First-principles data

Within r2SCAN, GaAlAs2 (P-4m2) doped with carbon to 3.4×10²⁰ cm⁻³ (1.56% of the arsenic sites) (ordered alloy, periodic array of neutral dopants, at the undoped r2SCAN lattice, no spin-orbit coupling) (remark: not checked against measurements) is found to have a shift of the valence band edge on doping (aligned at the host's cores) of 0.023 eV, a spectral weight kept by the valence band edge of 99 %, a share of the valence band edge on C of 0.9 %, a shift of the conduction band edge on doping (aligned at the host's cores) of 0.003 eV, a spectral weight kept by the conduction band edge of 98 % and a share of the conduction band edge on C of 1.0 %. The reaction Hf(HCOO)* + F* + HCOOH(g) → Hf(HCOO)2* + HF(g) at a top Hf atom (originally bonded to 6 F; already out on the surface, 6.3 Å from its lattice site) on F-covered monoclinic HfO2(-111), 18.3 F atoms/nm² (in a rebuilt form of the surface, 1.31 nm² cell) was studied in RPBE//r2SCAN+rVV10 (remark: not checked against measurements; includes a rearrangement of the surface; the surface has many rebuilt forms, and lower ones may exist; the surface is metastable, as it has a lower form), where its reaction energy of the ligand's uptake equals 0.16 eV. Mn on B's site in BN (F-43m) (charge -1, spin 5/2, about Td symmetry, nucleus: B with 4 N at 1.50 to 1.59 Å, 2.6 Å from the atom with the most spin, mean of 12 alike) was studied in HSE06, where its quadrupole coupling eQVzz/h of ¹¹B equals -0.59 MHz, its field-gradient asymmetry η equals 0.59, its net spin on the atom (in its Voronoi cell) equals 0.018 electrons, its net s spin on the atom (in its PAW sphere) equals 0.002 electrons and its net p spin on the atom (in its PAW sphere) equals 0.003 electrons. Within RPBE//rev-vdW-DF2, CH3CH2OH adsorbed on Rh(111) with a precoverage of 3.0 CH2CHCH2 nm⁻² (1.01 nm² cell) (remark: the same calculation in rev-vdW-DF2 missed its lab check on clean surfaces; it binds differently on the clean surface) is found to have a change in adsorption energy from the clean surface (positive if weaker) of 0.28 eV.